{"formula": "c-Si", "case": "germanium at an interstitial site (Ge_i), charge +1, spin 1/2, about C3v symmetry, nucleus: Ge with 7 Si at 2.46 to 2.71 Å, part of the defect and with the most spin", "xc": "HSE06", "remark": "this charge is never the stable one; probably depends on the cell's size", "N↑ − N↓ in the atom's Voronoi cell [electrons]": 0.186, "net s-electron spin within the atom's projector augmented-wave sphere [electrons]": 0.004, "local p-channel spin population (PAW-sphere projection) [electrons]": 0.097, "integrated d spin density inside the atomic PAW sphere [electrons]": 0.005}
{"formula": "4H-SiC", "case": "oxygen-nitrogen pair (O_i–N_i), 4H polytype, charge +2, spin 1/2, about Cs symmetry, nucleus: Si with 1 N at 1.68 Å, 1 O at 1.74 Å and 2 C at 1.77 Å, 1.68 Å from the atom with the most spin", "xc": "DD-PBE0 on HSE06 geometries", "N↑ − N↓ in the atom's Voronoi cell [electrons]": 0.002}